Simulation summary

With r2SCAN+rVV10, we obtain for C3Si3SnTi (space group P3m1) a formation enthalpy of 0.29 eV/atom.

With DFT-PBEsol, we obtain for Au3Cd2 (space group P-3m1) a formation enthalpy of -0.09 eV/atom.